At the mTASK level, ordered W0.5Mo0.5Se0.75Te1.25 (space group Cm) (pressure: 2 GPa) (remark: doubtful) shows a mean electron effective mass of 0.76 m_e.
According to DFT-r2SCAN, Mg3BN3 (space group P4/mmm) has a mean electron effective mass of 0.30 m_e.